{"formula": "FeTi6SbO16", "sg": "C2/m", "xc": "r2SCAN+U, with PBEsol+U's ε∞", "highest vibration at Γ, with the longitudinal shift [cm⁻¹]": 805, "static birefringence": 7.07}
{"formula": "CaBiFeTiO6", "sg": "R3", "xc": "r2SCAN+U, with HSE06's ε∞", "highest vibration at Γ, with the longitudinal shift [cm⁻¹]": 741}
{"formula": "Gd2Si2O7", "sg": "P21/c", "xc": "r2SCAN, with HSE06's ε∞", "highest vibration at Γ, with the longitudinal shift [cm⁻¹]": 1061}
{"formula": "Ba2InUS6", "sg": "P21/c", "xc": "r2SCAN, with PBEsol+U's ε∞", "highest vibration at Γ, with the longitudinal shift [cm⁻¹]": 341, "largest principal refractive index": 2.80}
{"formula": "wolframite-type iron vanadate", "xc": "r2SCAN+U, with HSE06's ε∞", "highest vibration at Γ, with the longitudinal shift [cm⁻¹]": 885, "static birefringence": 2.44}
{"formula": "Mn2 S5 Sb2", "sg": "C2/m, no. 12", "xc": "r2SCAN+rVV10, with PBEsol+U's ε∞", "highest vibration at Γ, with the longitudinal shift [cm⁻¹]": 281, "largest principal refractive index": 4.75}
{"formula": "Cu1 Li2 O4 Ti1", "sg": "C2/m, no. 12", "xc": "r2SCAN+U, with HSE06's ε∞", "highest vibration at Γ, with the longitudinal shift [cm⁻¹]": 743, "static birefringence": 6.01}
{"formula": "copper(II) chromate", "sg": "Cmcm, no. 63", "xc": "r2SCAN+U, with HSE06's ε∞", "highest vibration at Γ, with the longitudinal shift [cm⁻¹]": 1055, "static birefringence": 0.59}
{"formula": "Ge1 Mn1 O5 Ti1", "sg": "Pnnm, no. 58", "xc": "r2SCAN+U, with HSE06's ε∞", "highest vibration at Γ, with the longitudinal shift [cm⁻¹]": 924}
{"formula": "gadolinium oxide", "sg": "C2/m, no. 12", "xc": "r2SCAN, with HSE06's ε∞", "highest vibration at Γ, with the longitudinal shift [cm⁻¹]": 621}
{"formula": "B6 Fe4 O13", "sg": "Cc, no. 9", "xc": "r2SCAN+U, with HSE06's ε∞", "highest vibration at Γ, with the longitudinal shift [cm⁻¹]": 1430, "width of negative permittivity between 770 and 1250 cm⁻¹ [cm⁻¹]": 10}
{"formula": "O6 Sr2 Ti1 V1", "sg": "I4/mmm, no. 139", "xc": "r2SCAN+U, with HSE06's ε∞", "highest vibration at Γ, with the longitudinal shift [cm⁻¹]": 831, "largest principal refractive index": 2.35}